(101)-oriented α-cristobalite SiO2 with a single-silanol surface concentration of 4.9 × 10¹⁴ cm⁻², C atom (in C4H12NSi; bonded to N and 3 C) of the adsorbed product of the step O-H* + SiH2(NHtBu)2 → O-SiH2(NHtBu)* + tBuNH2, surface concentration Γ = 0.61 nm⁻²
functional: r2SCAN ΔSCF on r2SCAN+rVV10 geometries
remark: not checked against measurements; the product may have lower forms
core-level C 1s binding-energy shift (relative to C bonded to N and 3 C in gaseous SiH2(NHtBu)2): 0.29 eV
initial-state part of the C 1s shift (relative to C bonded to N and 3 C in gaseous SiH2(NHtBu)2): 0.78 eV
final-state (screening) part of the C 1s shift (relative to C bonded to N and 3 C in gaseous SiH2(NHtBu)2): -0.49 eV